First-principles data

Within HSE12, IrZnIn2 (P6_3/mmc) is found to have a calculated Eg of 0.00 eV.
Within DFT-LDA, ordered Sn0.4Ge0.6S0.2Te0.8 (Cm) (remark: doubtful: the gap is so narrow that the bands may be crossed or inverted) is found to have a calculated Eg of 0.07 eV.
Within HSE06 hybrid DFT, the (110) facet of calcium triphosphide (C2/m) (10.6-Å-thick slab) is found to have a calculated Eg of 0.00 eV.
BiNbO4 (I41/a) was studied in HSE12, where its calculated Eg equals 4.50 eV. Experimentally, BiNbO4 (phase not stated) has a band gap of 3.5 eV.